DFT results

| formula | symmetry | system | theory | result |
|---|---|---|---|---|
| orthorhombic MoPt2 | Immm, No. 71 | uniaxial strain ε = -2% along [010] | r2SCAN | longest distance from Mo to its first shell of neighbours 2.818 Å; mean transverse strain 0.772 % |
| monoclinic ScMo5 | C2/m, No. 12 | biaxially strained by -1.5% in the (001) plane | r2SCAN | longest distance from Mo to its first shell of neighbours 3.303 Å; strain normal to the (001) plane 1.196 % |
| wolframite-type MgMoO4 | - | at 2 gigapascals | r2SCAN | longest distance from Mo to its first shell of neighbours 1.877 Å; change in volume -1.359 % |
| monoclinic WMo2STe3Se2 | Cm, No. 8 | biaxially strained by -1.5% in the (001) plane | r²SCAN+rVV10 | longest distance from Mo to its first shell of neighbours 2.716 Å; strain normal to the (001) plane 1.047 % |
| Zn3MoN4 | Pmn21 | -3% biaxial strain in the (001) plane | r2SCAN | longest distance from Mo to its first shell of neighbours 1.861 Å; strain normal to the (001) plane 2.336 % |
| orthorhombic MoW3 | Immm, No. 71 | biaxially strained by +1% in the (010) plane | r2SCAN | longest distance from Mo to its first shell of neighbours 2.768 Å; strain normal to the (010) plane -0.811 % |
| orthorhombic ZrTiTa2Mo6 | Amm2, No. 38 | biaxially strained by -1.5% in the (001) plane | r2SCAN | longest distance from Mo to its first shell of neighbours 3.277 Å; strain normal to the (001) plane 1.502 % |
| β′-MoO3 | P21/c, No. 14 | biaxially strained by -1% in the (001) plane | PBEsol | longest distance from Mo to its first shell of neighbours 2.256 Å; strain normal to the (001) plane 0.261 % |
| TaNb3Mo4 | Pmmm | +1.6% uniaxial strain along [010] | r2SCAN | longest distance from Mo to its first shell of neighbours 2.814 Å; mean transverse strain -0.550 % |
| orthorhombic LaMoN3 | Pmc21, No. 26 | uniaxial strain ε = -1.6% along [010] | r2SCAN | longest distance from Mo to its first shell of neighbours 2.019 Å |
| orthorhombic MoS3 | Imma, No. 74 | - | r2SCAN | longest distance from Mo to its first shell of neighbours 2.401 Å |
| SnMo2S5Se | Cm | -3% biaxial strain in the (001) plane | r²SCAN+rVV10 | longest distance from Mo to its first shell of neighbours 2.784 Å; strain normal to the (001) plane 1.988 % |
| monoclinic ZrMo2O8 | C2/m, No. 12 | - | r²SCAN+D3(BJ) | longest distance from Mo to its first shell of neighbours 1.792 Å |
| monoclinic Nb5VMo2 | C2, No. 5 | uniaxial strain ε = -1.5% along [100] | r2SCAN | longest distance from Mo to its first shell of neighbours 3.330 Å; mean transverse strain 0.678 % |
| orthorhombic MoNi5 | Cmmm, No. 65 | - | r2SCAN | longest distance from Mo to its first shell of neighbours 2.526 Å |
| orthorhombic MoCo2 | Cmcm, No. 63 | at 5 gigapascals | r2SCAN | longest distance from Mo to its first shell of neighbours 2.581 Å; change in volume -1.699 % |